Simulation summary

one Ga atom on free-standing monolayer 1H-WS2 with one W vacancy, where it lands / r2SCAN+rVV10 / net atomic charge of Ga from Bader analysis: 1.33 e / Hirshfeld magnetic moment of Ga: 0.09 Bohr magnetons / net magnetic moment (spin): 3 Bohr magnetons / minimum Ga–S distance: 2.45 Å / minimum Ga–W distance: 3.25 Å
gallium(III) nitride (GaN), defect pair of P substituting for N and interstitial Ga, charge +3 / DFT-r2SCAN / Bader charge on a single Ga atom at 1.2 Å from the defect centre: 1.44 e / mean QTAIM charge q(Ga) of 2 atoms 2.0 Å from the centre of the defect: 1.42 e / mean QTAIM charge q(N) of 2 atoms 2.4 Å from the centre of the defect: -1.63 e / mean QTAIM charge q(N) of 2 atoms 2.7 Å from the centre of the defect: -1.59 e / Bader charge on a single Ga atom at 2.7 Å from the defect centre: 1.57 e / net Bader charge of one gallium atom located 3.0 Å from the center of the defect, for the lower-valued of 2 kinds of site there: 1.48 e
amorphous InGaZnO4 with 6.9 OH per nm², surface Ga atom (bonded to 5 O; 1.4 Å below the adsorbate-free surface's top heavy atom) beside intact adsorbed Si2Cl6, coverage 0.86 per nm² / r2SCAN on r2SCAN+rVV10 geometries (remark: one small patch, and a learned potential made the glass; the surface is metastable, as it has a lower form; at best metastable, as a reacted form is lower; a bond of the surface opens) / Ga Bader charge (ground state): 1.92 e / final-state partial charge on Ga from Bader analysis, including the charge of the core hole: 2.32 e
indium(III) phosphide (InP) in F-43m, No. 216, Ga replacing In at the coherent twin interface with (111) twin plane, a rotation twin, charge 0 / r2SCAN (VASP) / gallium Bader net charge at the nearest site to the fault plane: 0.9 e / distance from Ga on the site closest to the fault plane to its nearest P neighbor: 2.408 Å / off-center displacement of Ga at the site closest to the fault plane: 0.00 Å / net atomic charge of Ga from Bader analysis, far from the fault: 0.9 e / distance from Ga to its nearest P neighbor in the bulk-like region far from the fault: 2.407 Å / distance of the Ga atom from its ideal site in the bulk-like region far from the fault: 0.00 Å
monoclinic gallia, C at an interstitial site, charge +2, atom: Ga with 3 O at 1.81 to 1.85 Å and 1 C at 1.96 Å, 2.0 Å from the defect / DFT-r2SCAN / net Bader charge on Ga in the ground state: 1.80 e / Ga Bader charge variation ΔQ with respect to the perfect lattice: -0.11 e
single Ga atom on freestanding 1T-PtS2 monolayer with two S vacancies at nearest sites on opposite faces, where it lands / r2SCAN+rVV10 / net atomic charge of Ga from Bader analysis: 0.53 e / Hirshfeld magnetic moment of Ga: 0.02 Bohr magnetons / net magnetic moment (spin): 1 Bohr magnetons / minimum Ga–Pt distance: 2.72 Å
zinc-blende GaAs in F-43m, As on Ga's site, charge +2, atom: Ga with 4 As at 2.43 to 2.51 Å, 4.1 Å from the defect / DFT-r2SCAN / net Bader charge on Ga in the ground state: 0.66 e / Ga Bader charge variation ΔQ with respect to the perfect lattice: -0.01 e
metallic rhodium (Rh) in Fm-3m, No. 225, Ga_Rh at the ISF on the (111) plane / DFT-r2SCAN / gallium Bader net charge at the nearest site to the fault plane: 0.68 e / d_min(Ga–X) at the site nearest the fault plane, X = any neighboring atom: 2.683 Å / net atomic charge of Ga from Bader analysis, far from the fault: 0.68 e / shortest interatomic distance to Ga at a site far from the fault: 2.682 Å / relaxation volume far from the fault: 0.2 Å³
clean (111) surface of copper, Ga atom (bonded to 3 C, and to 3 Cu of the surface) of intact adsorbed GaEt3, coverage 1.14 per nm² / r2SCAN on r2SCAN+rVV10 geometries / Ga Bader charge (ground state): 1.01 e / final-state partial charge on Ga from Bader analysis, including the charge of the core hole: 1.05 e / ΔN_Bader of the adsorbate (core-hole state minus ground state, overestimates charge transfer): 0.79
scandium trialuminide (Al3Sc) in Pm-3m, No. 221, substitutional Ga on the Al sublattice at an anti-phase boundary on (111), with a shift of 1/2[1-10] / r2SCAN (VASP) / gallium Bader net charge at the nearest site to the fault plane: -1.1 e / distance from Ga on the site closest to the fault plane to its nearest Al neighbor: 2.792 Å / off-center displacement of Ga at the site closest to the fault plane: 0.01 Å / net atomic charge of Ga from Bader analysis, far from the fault: -1.0 e / distance from Ga to its nearest Sc neighbor in the bulk-like region far from the fault: 2.866 Å / distance of the Ga atom from its ideal site in the bulk-like region far from the fault: 0.00 Å
an extra Ga atom in organosilicate glass (SiCOH) with CH2 as a quarter of its bridges, charge +1, mean over cells / DFT-r2SCAN (remark: the glass is a bond-switching model) / q_Bader(Ga) at the starting point of migration: 0.84 e / total magnetic moment in the initial state of migration: 0 Bohr magnetons / distance from Ga to its nearest atom at the start of migration: 2.27 Å / host strain energy at the start of the migration path: 0.41 eV
one Ga atom on a free-standing GaS monolayer missing one S atom from its upper face, where it lands from above / r2SCAN+rVV10 / net atomic charge of Ga from Bader analysis: 0.32 e / Hirshfeld magnetic moment of Ga: 0.24 Bohr magnetons / net magnetic moment (spin): 1 Bohr magnetons / smallest Ga···Ga distance: 2.82 Å
single Ga atom on freestanding 1T-PtSe2 monolayer with one Se vacancy in the top Se layer, where it lands from below / r2SCAN+rVV10 / net atomic charge of Ga from Bader analysis: 0.57 e / Hirshfeld magnetic moment of Ga: 0.00 Bohr magnetons / net magnetic moment (spin): 1 Bohr magnetons / minimum Ga–Se distance: 2.72 Å / minimum Ga–Pt distance: 2.88 Å
TiN(111) covered by 2/3 ML O + 1/3 ML OH, both on the N sites that continue the bulk lattice, Ga atom (bonded to 3 C, and to O of the surface) of intact adsorbed GaMe3, coverage 1.08 per nm² / r2SCAN on r2SCAN+rVV10 geometries (remark: an idealized termination) / Ga Bader charge (ground state): 1.36 e
alpha-aluminium oxide, defect pair of Ga substituting for Al and H at an interstitial site, charge -1, atom: Ga with 1 H at 1.58 Å and 6 O at 1.95 to 2.22 Å, part of the defect / DFT-r2SCAN / net Bader charge on Ga in the ground state: 1.86 e
gold (Au) in Fm-3m, No. 225, Ga_Au at the ISF on the (111) plane / r2SCAN (VASP) / gallium Bader net charge at the nearest site to the fault plane: 0.7 e / distance from Ga on the site closest to the fault plane to its nearest Au neighbor: 2.888 Å / off-center displacement of Ga at the site closest to the fault plane: 0.02 Å / net atomic charge of Ga from Bader analysis, far from the fault: 0.7 e / distance from Ga to its nearest Au neighbor in the bulk-like region far from the fault: 2.888 Å / distance of the Ga atom from its ideal site in the bulk-like region far from the fault: 0.00 Å